amorphous In-Ga-Zn oxide (In:Ga:Zn = 4:1:1), O atom (bonded to 4 In; 3.92 Å from the defect) (the lower in shift of 2 such) at two interstitial H from a split H2 (charge 0; as one H on metal and a hydroxyl; the metals nearest to either H are In at 1.8 Å, In at 2.6 Å, In at 2.6 Å, In at 2.6 Å and In at 2.7 Å)
functional: r2SCAN meta-GGA
remark: not checked against measurements; a learned potential made the glass; with the core hole its sign may differ
initial-state contribution to the O 1s binding energy shift from the average over O atoms in the defect-free film: -0.14 eV
change in the atom's initial-state O 1s binding energy on introducing the defect: 0.17 eV